Calculated properties

MoWGe$_{2}$Si$_{2}$(010) surface in Cmmm, thickness t = 16.2 Å; DFT (PBE); specific surface energy: 1.67 J/m^2